Calculated properties

[PBEsol on rescaled r2SCAN geometries] WC (space group P-6m2, #187), V_C–F complex (remark: not checked against measurements): log10 of the vacancies per host atom needed to trap half of the F (100 °C) = -61.8, log10 of the vacancies per host atom needed to trap half of the F (400 °C) = -34.7, log10 of the vacancies per host atom needed to trap half of the F (800 °C) = -22.1